We ran r2SCAN meta-GGA on Sr<sub>2</sub>TcO<sub>4</sub> [No. 139] and found that its shear modulus μ is 77 GPa and its E-modulus is 196 GPa.
When Tb<sub>2</sub>(CN<sub>2</sub>)<sub>3</sub> [No. 167] is calculated with r2SCAN meta-GGA, the shear modulus μ is 21 GPa and the E-modulus is 59 GPa.
When AgZn2InTe4 [I-42m] is calculated with the study of doping limits (r²SCAN+rVV10, against HSE06's band edges), the n-type doping limit (E<sub>CBM</sub> − E<sub>F</sub>) is 0.561 eV and the p-type Fermi level limit above E<sub>v</sub> is 0.25 eV.
We ran r2SCAN meta-GGA on PdAuSn<sub>2</sub> [No. 164] and found that its net magnetic moment μ is 0.00 μB/atom.
We ran HSE06, as a correction to r²SCAN on the (10-12) facet of corundum-type Mg<sub>4</sub>Ta<sub>2</sub>O<sub>9</sub> [No. 165] and found that its ionization energy I from DFT-HSE06 is 8.28 eV and its EA (HSE06) is 2.25 eV.
When the (10-12) surface of Sc2Ni3Ru [P63/mmc] is calculated with r2SCAN meta-GGA, the work function Φ is 3.58 eV.
We ran r2SCAN meta-GGA on K<sub>3</sub>BiTe<sub>3</sub> [No. 198] and found that its ion-clamped dielectric constant (r²SCAN) is 5.42.
When Magnéli phase V<sub>3</sub>O<sub>5</sub> [No. 13] is calculated with HSE06 hybrid DFT, the formation enthalpy is -2.72 eV atom⁻¹. Experimentally, it has a formation enthalpy of -462 kcal/mol (298 K).
We ran r2SCAN meta-GGA on a dilute La solute in Hf2Nb2Rh [I4/mmm] and found that its E<sub>sol</sub>(La) is 1.42 eV, its E<sub>sol</sub>(La) at the solubility limit is 1.48 eV and its La-induced volume change per dopant atom is 8.8 Å^3.
When BaCu<sub>3</sub>Se<sub>3</sub> [No. 223] is calculated with r²SCAN+rVV10, the formation enthalpy is -0.80 eV atom⁻¹.
We ran r²SCAN+U on RbVO<sub>3</sub> [No. 57] and found that its net magnetic moment μ is 0.00 μB/atom.
When Y<sub>4</sub>BSe<sub>3</sub> [No. 65] is calculated with r2SCAN meta-GGA, the Wulff shape elongation is 1.04, the particle flatness (Wulff model) is 1.024, the area fraction of the dominant facet family in the Wulff shape is 67 %, the weighted surface energy γ̄ (Wulff shape) is 0.72 J m⁻², the formation energy of a 5 nm nanoparticle is -1.550 eV atom⁻¹ and the sphericity (Wulff construction) is 0.81.
When Nd<sub>6</sub>Ge<sub>3</sub>S<sub>14</sub> [No. 143] is calculated with r²SCAN+rVV10, the mean atomic volume is 22.6 A^3/atom.
We ran r2SCAN meta-GGA on a dilute B solute in Zr<sub>5</sub>NbC<sub>5</sub> [No. 12] and found that its enthalpy of solution of B substituting for C is -0.80 eV, its enthalpy of solution of B substituting for C at the solubility limit is 0.70 eV and its ΔV per B-for-C substitution is 3.0 Å^3.
We ran r2SCAN meta-GGA on IrZn<sub>16</sub>Sn<sub>15</sub>As<sub>24</sub>N<sub>8</sub> [No. 1] (remark: the magnetic order is undecided) and found that its maximum on-site magnetic moment is 0.14 Bohr magnetons, its magnetisation μ<sub>0M</sub> is 0.01 T and its absolute spin polarisation at the Fermi level is 15 %.
We ran r²SCAN+rVV10 on Fe<sub>3</sub>Co<sub>3</sub>Si<sub>2</sub> [No. 160] and found that its mean atomic volume is 10.8 A^3/atom.